Calculations on V13Rh3 (space group Amm2) with DFT (r2SCAN) yield a width of the hyperbolic region of 0.00 eV and an interband ε_2 averaged over 800–2500 nm of 68. Calculations on orthorhombic ThRuAl (space group Pnma) with DFT (r2SCAN) yield a real dielectric function ε_1(633 nm) of 1.3 and an Im(ε) at 633 nm of 27. With r2SCAN+rVV10, we obtain for C10H10CuN6O6 (space group P-1) a m_e* of 36.00 mₑ. Calculations on orthorhombic NbVAs2 (space group Pnma) with r2SCAN + SOC yield a μ_orb of Nb (spins ∥ a) of 0.000 μB, a μ_orb of V (spins ∥ a) of -0.017 μB, a niobium orbital moment m_orb for S ∥ c of -0.003 μB and a vanadium orbital moment m_orb for S ∥ c of -0.018 μB.